According to DFT (r2SCAN), Pd₆GeBi in P4/mmm has a 4d-projected electron count per Pd site in the occupied bands of 9.3, a Pd 4d-band center vs. EF (occupied states) of -3.11 eV, a 4s-projected electron count per Ge site in the occupied bands of 1.5, a Ge 4s-band center vs. EF (occupied states) of -8.99 eV, a 4p-projected electron count per Ge site in the occupied bands of 2.5 and a Ge 4p-band center vs. EF (occupied states) of -4.78 eV. According to r²SCAN+rVV10, Ba₆PI₃Br₂ in C2/m has a 5p-projected electron count per Ba site in the occupied bands of 5.9, a Ba 5p-band center vs. EF (occupied states) of -14.97 eV, a 3p-projected electron count per P site in the occupied bands of 4.9, a P 3p-band center vs. EF (occupied states) of -2.46 eV, a 5p-projected electron count per I site in the occupied bands of 5.7 and an I 5p-band center vs. EF (occupied states) of -5.57 eV. At the r²SCAN+rVV10 level, C₉H₁₁CdClN₆O in P-1 shows a 4d-projected electron count per Cd site in the occupied bands of 10, a cadmium 4d band centre (filled states only, valence band top at zero) of -6.22 eV, a 2p-projected electron count per C site in the occupied bands of 2.8, a carbon 2p band centre (filled states only, valence band top at zero) of -4.89 eV, a 2p-projected electron count per O site in the occupied bands of 4.7 and an oxygen 2p band centre (filled states only, valence band top at zero) of -2.94 eV. At the DFT (r2SCAN) level, Fr2ReF7 in C2/c shows a 5d-projected electron count per Re site in the occupied bands of 4.0, a rhenium 5d band centre (filled states only, valence band top at zero) of -4.83 eV, a 2p-projected electron count per F site in the occupied bands of 5.6 and a fluorine 2p band centre (filled states only, valence band top at zero) of -4.68 eV. According to DFT (r2SCAN), Sc₃Ru₂Sn in P4/mmm has a 3d-projected electron count per Sc site in the occupied bands of 1.8, a Sc 3d-band center vs. EF (occupied states) of -2.07 eV, a 4d-projected electron count per Ru site in the occupied bands of 7.5, a Ru 4d-band center vs. EF (occupied states) of -2.04 eV, a 5s-projected electron count per Sn site in the occupied bands of 1.4 and a Sn 5s-band center vs. EF (occupied states) of -8.03 eV. At the DFT (r2SCAN) level, Rh₂AuAl in P4/mmm shows a 4d-projected electron count per Rh site in the occupied bands of 8.5, a Rh 4d-band center vs. EF (occupied states) of -2.29 eV, a 5d-projected electron count per Au site in the occupied bands of 9.7, an Au 5d-band center vs. EF (occupied states) of -4.14 eV, a 3p-projected electron count per Al site in the occupied bands of 2.0 and an Al 3p-band center vs. EF (occupied states) of -4.13 eV. According to DFT (r2SCAN), Ta₆Mo₅Ir in Immm has a 5d-projected electron count per Ta site in the occupied bands of 3.9, a Ta 5d-band center vs. EF (occupied states) of -2.42 eV, a 4d-projected electron count per Mo site in the occupied bands of 5.4, a Mo 4d-band center vs. EF (occupied states) of -2.15 eV, a 5d-projected electron count per Ir site in the occupied bands of 7.8 and an Ir 5d-band center vs. EF (occupied states) of -3.79 eV. At the DFT (r2SCAN) level, Ca2GaGeN in P21/m shows a 4s-projected electron count per Ga site in the occupied bands of 1.0, a gallium 4s band centre (filled states only, valence band top at zero) of -7.67 eV, a 4p-projected electron count per Ga site in the occupied bands of 1.9, a gallium 4p band centre (filled states only, valence band top at zero) of -4.10 eV, a 4s-projected electron count per Ge site in the occupied bands of 1.4 and a germanium 4s band centre (filled states only, valence band top at zero) of -8.42 eV. At the DFT (r2SCAN) level, Ti5MoGa3 in P63/mcm shows a 3d-projected electron count per Ti site in the occupied bands of 2.9, a Ti 3d-band center vs. EF (occupied states) of -1.51 eV, a 4d-projected electron count per Mo site in the occupied bands of 5.3, a Mo 4d-band center vs. EF (occupied states) of -2.24 eV, a 4s-projected electron count per Ga site in the occupied bands of 1.2 and a Ga 4s-band center vs. EF (occupied states) of -7.00 eV. According to DFT (r2SCAN), Ca₃NiAl₃Si₂ in P-62m has a 3d-projected electron count per Ni site in the occupied bands of 8.9, a Ni 3d-band center vs. EF (occupied states) of -1.51 eV, a 3p-projected electron count per Al site in the occupied bands of 2.5, an Al 3p-band center vs. EF (occupied states) of -2.76 eV, a 3p-projected electron count per Si site in the occupied bands of 3.6 and a Si 3p-band center vs. EF (occupied states) of -1.98 eV. At the r²SCAN+rVV10 level, AgS4 in C2/m shows a 4d-projected electron count per Ag site in the occupied bands of 9.7, an Ag 4d-band center vs. EF (occupied states) of -4.26 eV, a 3p-projected electron count per S site in the occupied bands of 4.2 and a S 3p-band center vs. EF (occupied states) of -4.15 eV. At the DFT (r2SCAN) level, AuGe₂SiP₄ in Fmm2 shows a 3p-projected electron count per P site in the occupied bands of 3.7 and a P 3p-band center vs. EF (occupied states) of -4.95 eV. According to r²SCAN+rVV10, TlHgScCl₆ in P-31c has a 3p-projected electron count per Cl site in the occupied bands of 5.5 and a chlorine 3p band centre (filled states only, valence band top at zero) of -2.11 eV. At the r²SCAN+U+rVV10 level, Tl₂InCrBr₆ in P2₁/c shows a 3d-projected electron count per Cr site in the occupied bands of 4.6, a chromium 3d band centre (filled states only, valence band top at zero) of -3.08 eV, a 4p-projected electron count per Br site in the occupied bands of 5.4 and a bromine 4p band centre (filled states only, valence band top at zero) of -2.89 eV. At the DFT (r2SCAN) level, SrTiTeO₆ in P-31c shows a 2p-projected electron count per O site in the occupied bands of 5.0 and an oxygen 2p band centre (filled states only, valence band top at zero) of -1.81 eV. According to DFT (r2SCAN), Nb₂VFe₃ in P6₃/mmc has a 4d-projected electron count per Nb site in the occupied bands of 4.4, a Nb 4d-band center vs. EF (occupied states) of -2.11 eV, a 3d-projected electron count per V site in the occupied bands of 4.0, a V 3d-band center vs. EF (occupied states) of -1.81 eV, a 3d-projected electron count per Fe site in the occupied bands of 6.7 and a Fe 3d-band center vs. EF (occupied states) of -2.67 eV. According to r²SCAN+rVV10, SrSb2S4 in Cmcm has a 5s-projected electron count per Sb site in the occupied bands of 1.9, an antimony 5s band centre (filled states only, valence band top at zero) of -8.46 eV, a 5p-projected electron count per Sb site in the occupied bands of 2.3, a 3p-projected electron count per S site in the occupied bands of 4.8 and a sulfur 3p band centre (filled states only, valence band top at zero) of -3.03 eV. At the DFT (r2SCAN) level, ReGaSi in P4/nmm shows a 3p-projected electron count per Si site in the occupied bands of 2.6 and a silicon 3p band centre (filled states only, valence band top at zero) of -5.15 eV. According to DFT (r2SCAN), Zr₂Ti₂Co in C2/m has a 4d-projected electron count per Zr site in the occupied bands of 3.2, a Zr 4d-band center vs. EF (occupied states) of -1.65 eV, a 3d-projected electron count per Ti site in the occupied bands of 2.9, a Ti 3d-band center vs. EF (occupied states) of -1.33 eV, a 3d-projected electron count per Co site in the occupied bands of 7.9 and a Co 3d-band center vs. EF (occupied states) of -2.17 eV. At the DFT (r2SCAN) level, La₁₂Co₆Cu in Im-3 shows a 5d-projected electron count per La site in the occupied bands of 2.3, a La 5d-band center vs. EF (occupied states) of -1.50 eV, a 4f-projected electron count per La site in the occupied bands of 0.2, a La 4f-band center vs. EF (occupied states) of -1.21 eV, a 3d-projected electron count per Co site in the occupied bands of 7.9 and a Co 3d-band center vs. EF (occupied states) of -1.72 eV. According to DFT (r2SCAN), TaWIr₂ in P4/mmm has a 5d-projected electron count per Ta site in the occupied bands of 4.0, a Ta 5d-band center vs. EF (occupied states) of -3.03 eV, a 5d-projected electron count per W site in the occupied bands of 4.9, a W 5d-band center vs. EF (occupied states) of -2.91 eV, a 5d-projected electron count per Ir site in the occupied bands of 7.9 and an Ir 5d-band center vs. EF (occupied states) of -3.43 eV. According to r²SCAN+U, Cs₂PuBr₆ in Fm-3m has a 5p-projected electron count per Cs site in the occupied bands of 6.0, a cesium 5p band centre (filled states only, valence band top at zero) of -6.69 eV, a 6d-projected electron count per Pu site in the occupied bands of 2.4, a 5f-projected electron count per Pu site in the occupied bands of 4.9, a plutonium 5f band centre (filled states only, valence band top at zero) of -1.65 eV and a 4p-projected electron count per Br site in the occupied bands of 5.4. At the DFT (r2SCAN) level, MgGaRhO4 in Imma shows a 2p-projected electron count per O site in the occupied bands of 5.1 and an oxygen 2p band centre (filled states only, valence band top at zero) of -4.43 eV. According to r²SCAN+rVV10, CaZrSe₃ in P6₃/mmc has a 4d-projected electron count per Zr site in the occupied bands of 2.8, a 4p-projected electron count per Se site in the occupied bands of 4.8 and a Se 4p-band center vs. EF (occupied states) of -2.71 eV. At the DFT (r2SCAN) level, HfCuZn₂ in F-43m shows a 5d-projected electron count per Hf site in the occupied bands of 4.0, a Hf 5d-band center vs. EF (occupied states) of -2.81 eV, a 3d-projected electron count per Cu site in the occupied bands of 9.7, a Cu 3d-band center vs. EF (occupied states) of -3.83 eV, a 3d-projected electron count per Zn site in the occupied bands of 9.9 and a Zn 3d-band center vs. EF (occupied states) of -7.91 eV. At the DFT (r2SCAN) level, PuTcB₄ in Pbam shows a 6d-projected electron count per Pu site in the occupied bands of 2.4, a Pu 6d-band center vs. EF (occupied states) of -4.38 eV, a 5f-projected electron count per Pu site in the occupied bands of 5.1, a Pu 5f-band center vs. EF (occupied states) of -1.27 eV, a 4d-projected electron count per Tc site in the occupied bands of 5.8 and a Tc 4d-band center vs. EF (occupied states) of -2.87 eV. According to DFT (r2SCAN), Sc₁₂RuAl₃ in P4/mmm has a 3d-projected electron count per Sc site in the occupied bands of 1.9, a Sc 3d-band center vs. EF (occupied states) of -1.22 eV, a 4d-projected electron count per Ru site in the occupied bands of 7.5, a Ru 4d-band center vs. EF (occupied states) of -1.95 eV, a 3p-projected electron count per Al site in the occupied bands of 2.8 and an Al 3p-band center vs. EF (occupied states) of -1.86 eV. At the r²SCAN+U level, Mn₃TiO₈ in P6₃mc shows a 3d-projected electron count per Mn site in the occupied bands of 4.8, a manganese 3d band centre (filled states only, valence band top at zero) of -3.86 eV, a 3d-projected electron count per Ti site in the occupied bands of 1.8, a titanium 3d band centre (filled states only, valence band top at zero) of -3.25 eV, a 2p-projected electron count per O site in the occupied bands of 4.9 and an oxygen 2p band centre (filled states only, valence band top at zero) of -2.78 eV. At the r²SCAN+rVV10 level, C₆H₈ClN₃O₅ in P-1 shows a 2p-projected electron count per C site in the occupied bands of 2.8, a carbon 2p band centre (filled states only, valence band top at zero) of -4.34 eV, a 1s-projected electron count per H site in the occupied bands of 0.6, a hydrogen 1s band centre (filled states only, valence band top at zero) of -6.21 eV, a 2p-projected electron count per O site in the occupied bands of 4.8 and an oxygen 2p band centre (filled states only, valence band top at zero) of -3.19 eV. At the DFT (r2SCAN) level, Zr₃Rh₂Zn in P4/mmm shows a 4d-projected electron count per Zr site in the occupied bands of 3.1, a Zr 4d-band center vs. EF (occupied states) of -2.59 eV, a 4d-projected electron count per Rh site in the occupied bands of 8.3, a Rh 4d-band center vs. EF (occupied states) of -3.23 eV, a 3d-projected electron count per Zn site in the occupied bands of 9.9 and a Zn 3d-band center vs. EF (occupied states) of -7.49 eV. At the r²SCAN+U level, Ca2NiOsO6 in P21/c shows a 3d-projected electron count per Ni site in the occupied bands of 8.2, a Ni 3d-band center vs. EF (occupied states) of -3.65 eV, a 5d-projected electron count per Os site in the occupied bands of 5.1, an Os 5d-band center vs. EF (occupied states) of -5.41 eV, a 2p-projected electron count per O site in the occupied bands of 5.1 and an O 2p-band center vs. EF (occupied states) of -3.75 eV. At the DFT (r2SCAN) level, Ca₂Pd₃P₃ in Immm shows a 4d-projected electron count per Pd site in the occupied bands of 9.3, a Pd 4d-band center vs. EF (occupied states) of -3.53 eV, a 3p-projected electron count per P site in the occupied bands of 4.0 and a P 3p-band center vs. EF (occupied states) of -4.05 eV.